DFT results

crystal & case & method & remark & result \\
\hline
SiH2Br(ads) → SiHBr(ads) + H(ads) on Si-terminated Mo3Si(110) & - & harmonic transition-state theory on rev-vdW-DF2 & this method missed its lab check on barriers & log10 of the forward rate constant in s⁻¹ (200 °C) 9.7; log10 of the forward rate constant in s⁻¹ (300 °C) 10.3; log10 of the forward rate constant in s⁻¹ (400 °C) 10.7; log10 of the backward rate constant in s⁻¹ (300 °C, per site at unit coverages) 11.3 \\
isolated slab with 5 metal-atom layers built from bulk ferroelectric Pca21 HfO2 in the (101) orientation & without surface passivation, polar axis along [001] & one-shot HSE06 on r2SCAN+rVV10 orbitals and geometries & not checked against measurements & energy of the crystal that it was cut from relative to the bulk monoclinic (P21/c) phase 71.9 meV per cation \\
the reaction CCHCO* → CHC* + CO* on Rh(211) & - & optB88-vdW//rev-vdW-DF2 & not checked against measurements & reaction energy (each species adsorbed separately) -1.06 eV \\
ZB indium phosphide & B-for-P substitution (B_P), defect charge of -2 & r2SCAN & - & distance from B to In (the 4 nearest In) 2.26 Å; stretching force constant between B and In (the 4 nearest In) 7.4 eV/Å² \\
a-SiO2 with 4.1 Si-CH3 groups/nm² & etch step (*O)3Si(CH3) + H2O(g) → (*O)3Si(OH) + CH4(g) (H2O replacing CH3), at the silicon atom originally bound to oxygen at 1.61, 1.64 and 1.66 Å and to carbon at 1.84 Å, with the 1.84 Å bond being cleaved, 1.45 nm² slab model & HSE06-D3(BJ)//r2SCAN+rVV10 with a CCSD(T) cluster correction & not checked against measurements; may include the release of crowding strain; one patch of a glass that a learned potential made; one site of one small amorphous model & reaction energy (from the separated reactants to the separated products) -1.22 eV; reaction energy (from the separated reactants to the adsorbed products, before desorption) -1.35 eV; desorption energy of the gaseous product 0.13 eV \\
gas-phase dissociation SiCl2(NHMe2) → SiCl(NHMe2) + Cl & - & B2GP-PLYP-D3(BJ)//ωB97X-D3(BJ) & not checked against measurements & bond dissociation energy at 0 K 4.42 eV \\
Hf0.5Zr0.5O2/SiO2 bilayer on (001) silicon & O atom (bonded to 1 Si at 1.64 Å and 1 Hf at 1.96 Å with an angle of 127°; 2.0 Å into the amorphous SiO2 from the SiO2/Hf0.5Zr0.5O2 interface nearest the channel's upper face) in a stack & r2SCAN ΔSCF on HSE06 geometries & atoms' shifts narrowly missed their lab check; one small model of the interface; a final state kept from drawing electrons into an empty level & core-level O 1s binding-energy shift (relative to the mean line inside the amorphous SiO2 on the channel's upper face) -0.77 eV \\
amorphous TiSi2O6 & reaction Ti-O + H2O → Ti-OH + H-O of one molecule with one Ti-O bond, at one 2.18 Å bond picked for a low transition state and for a low product, with the attacked Ti bonded to 6 O, and the leaving O to 3 Ti at angles of 92° and 98° to the bond, in the product & r2SCAN+rVV10 & a learned potential made the glass; other bonds change too & Bader charge of the attacked Ti 2.32 e; Bader charge of the leaving O -1.25 e; Bader charge of the molecule's O -1.24 e; Bader charge of the transferred H 0.65 e \\
(0001) surface of β-Si3N4 with 6.0 OH and 6.0 NH groups per square nanometre & reaction O-H* + Ru(tmm)(CO)3 → O-Ru(CO)3(tmm·H)* (Ru(tmm)(CO)3 = tricarbonyl(trimethylenemethane)ruthenium), A = 1.50 nm² per cell & rev-vdW-DF2//r2SCAN+rVV10 & r2SCAN+rVV10 missed its lab check on barriers; a lower path may exist; the slab has a lower form & activation barrier (from the adsorbed state) 1.36 eV; transition-state energy (relative to the separated reactants) 0.86 eV \\
amorphous InGaZnO4 with a low mass density of 4.75 g cm⁻³ & In atom (bonded to 5 O; 3.53 Å from the defect) at interstitial H (charge +1; as a hydroxyl; nearest metals In at 2.5 Å, In at 2.6 Å, In at 2.7 Å, Zn at 2.9 Å and Ga at 3.2 Å) & HSE06 on r2SCAN geometries & such values missed their lab check, which had only other elements; a learned potential made the glass & quadrupole coupling C_Q of ¹¹⁵In -300 MHz \\
gaseous NbCl5(OH2)⁻ & doublet, anion of: aquapentachloroniobium & ωB97X-D3(BJ) & - & highest Hirshfeld spin population on one Cl atom 0.06; Hirshfeld spin population on the aqua ligand 0.01 \\
cleavage of adsorbed CuO(hfac) into surface-bound CuO and hexafluoroacetylacetonate fragments on Cu(111) & hfac: hexafluoroacetylacetonate & optB88-vdW//rev-vdW-DF2 & the same calculation in rev-vdW-DF2 missed its lab check & activation barrier from the adsorbed reactant 0.93 eV \\
4H-silicon carbide & As-for-Si substitution complexed with a C monovacancy (As_Si–V_C), most stable geometry for each charge state & HSE06 & its two charges lie on unlike sites or axes; not checked against measurements & transition level above valence band (+1/0) 2.16 eV; pressure coefficient of the transition level's height above the valence band (+1/0) 0 meV/GPa; pressure coefficient of the transition level's depth below the conduction band (+1/0) 2 meV/GPa \\
pristine Ta(110) & C atom (in CO; bonded to O, and to 3 Ta of the surface) of the adsorbed product of the step Ru(dmbd)(CO)3 → Ru(dmbd)(CO)2* + CO* (dmbd = 2,3-dimethylbutadiene), coverage = 0.81/nm2 & PBEsol ΔSCF on r2SCAN+rVV10 geometries & not checked against measurements; the product may have lower forms & core-level C 1s binding-energy shift (relative to C bonded to O and Ru in gaseous Ru(dmbd)(CO)3, after adding the adsorbate-free surface's work function) -3.66 eV \\
clean Ge(001)-2×1 & neutral Sn atom on Ge's site, 1.28 nm² cell & HSE06-D3(BJ)//r2SCAN+rVV10 & r2SCAN+rVV10 missed its lab check; includes a rearrangement of the surface & segregation energy from the ninth atomic layer to the third atomic layer (under a dimer row) (negative if favourable) -0.04 eV \\
amorphous indium gallium oxide with an atomic In:Ga ratio of 3:1 & O atom (neighbours In at 2.07 Å (which has 5 O), In at 2.09 Å (6 O), In at 2.14 Å (5 O); 3.36 Å from the defect) at an O vacancy (charge +1; the missing O was bonded to 1 In and 2 Ga; nearest metals Ga at 1.7 Å, In at 2.1 Å, Ga at 2.1 Å, Ga at 3.2 Å and In at 3.2 Å) & LAK on r2SCAN geometries & a learned potential made the glass; this form is never the stable one in HSE06 & net s spin on the atom (in its PAW sphere) 0.006 electrons; net p spin on the atom (in its PAW sphere) 0.055 electrons \\